The (10-3) surface of InSb3Se6 (P21/m) was studied in r2SCAN+rVV10, where its surface energy equals 0.28 J/m².
Within DFT-r2SCAN, the (011) surface of MnP-type PdGe (Pnma) is found to have a surface energy of 1.00 J/m².
Ta4MoC4(001) surface (I4/m) was studied in DFT-r2SCAN, where its surface energy equals 2.05 J/m².
Within r2SCAN+rVV10, Ag2CdSnSeS3(11-2) surface (Cm) is found to have a surface energy of 0.55 J/m².
The (010) surface of BaMn2O4 (P21/m) was studied in DFT-r2SCAN, where its surface energy equals 0.38 J/m².
Within DFT-r2SCAN, Nb3Mo3AlSn(0001) surface (R3) is found to have a surface energy of 2.51 J/m².
Be2PbSiAs4(100) surface (I-4) was studied in DFT-r2SCAN, where its surface energy equals 0.82 J/m².
The (21-30) surface of TaCr2 (P63/mmc) (no spin) was studied in DFT-r2SCAN, where its surface energy equals 3.55 J/m².
Within r2SCAN+rVV10, the (113) surface of AcIr2In2 (P4/nmm) is found to have a surface energy of 1.38 J/m².
Ag2HgSnTe2Se2(20-1) surface (C2) was studied in r2SCAN+rVV10 (remark: perhaps lowered by a distortion), where its surface energy equals 0.37 J/m².
Within r2SCAN+rVV10, Lu(OH)2Cl(001) surface (P2_1/m) is found to have a surface energy of 0.40 J/m².
Within r2SCAN+rVV10, HgBeS2(102) surface (I-42d) is found to have a surface energy of 0.56 J/m².
Ba2ThS4(110) surface (Pbam) was studied in r2SCAN+rVV10, where its surface energy equals 0.68 J/m².
TiNb4Mo3(02-21) surface (R-3m) was studied in DFT-PBEsol, where its surface energy equals 2.94 J/m².
The (110) surface of Pd2AgBi (Fm-3m) was studied in DFT-r2SCAN, where its surface energy equals 0.82 J/m².
YMg2In3(131) surface (Cmmm) was studied in DFT-r2SCAN, where its surface energy equals 0.80 J/m².
Within DFT-r2SCAN, Hf3AlN(001) surface (Cmcm) is found to have a surface energy of 2.11 J/m².
Within DFT-r2SCAN, FeCrTeO6(100) surface (P-42_1m) is found to have a surface energy of 1.36 J/m².
Sc2GeTe4(001) surface (C2/m) was studied in r2SCAN+rVV10, where its surface energy equals 0.39 J/m².
Within DFT-r2SCAN, Zr2Ni2Cu(121) surface (Immm) (spin polarization neglected) is found to have a surface energy of 2.07 J/m².
Within DFT-r2SCAN, IrHgIn3(310) surface (Pm-3m) is found to have a surface energy of 0.80 J/m².
Y6CoBi2(011) surface (Imm2) was studied in r2SCAN+rVV10, where its surface energy equals 1.03 J/m².
Ba2Cd2As3(111) surface (C2/m) was studied in r2SCAN+rVV10, where its surface energy equals 0.65 J/m².
The (010) surface of Sr3As4 (Fdd2) was studied in DFT-r2SCAN, where its surface energy equals 0.55 J/m².
The (01-18) surface of Tb (R-3m) was studied in r2SCAN+rVV10, where its surface energy equals 1.20 J/m².
SbTe2(01-13) surface (P-3m1) was studied in r2SCAN+rVV10, where its surface energy equals 0.25 J/m².
Within r2SCAN+rVV10, MgV2O5(023) surface (Cmcm) is found to have a surface energy of 1.05 J/m².
MgHg2CdTe4(110) surface (I-42m) was studied in r2SCAN+rVV10, where its surface energy equals 0.33 J/m².
Within DFT-r2SCAN, CaBeO2(11-22) surface (P3_121) is found to have a surface energy of 1.46 J/m².
Within DFT-r2SCAN, the (103) surface of CuAgZn2 (P4/mmm) is found to have a surface energy of 1.18 J/m².
Ba3SrZn2W2O12(0001) surface (R3m) was studied in DFT-r2SCAN, where its surface energy equals 0.98 J/m².
Within DFT-r2SCAN, ZrTi2C(130) surface (Cmmm) is found to have a surface energy of 1.99 J/m².